With r2SCAN meta-GGA, we obtain for the point defect In_Zn in ordered Hg₀.₇₅Zn₀.₂₅S₀.₂₅Te₀.₇₅ in R3m (site fraction 1/4) a lattice constant a of 9.004 Å, a lattice constant c of 10.89 Å, a mean distance from the doped site to its nearest neighbour of 2.519 Å and a change in volume per atom of 2.260 %. Calculations on Pd₁₃Si₂ in P1̄ with r2SCAN meta-GGA yield a lattice constant a of 5.011 Å, a lattice constant b of 6.453 Å and a lattice constant c of 7.464 Å.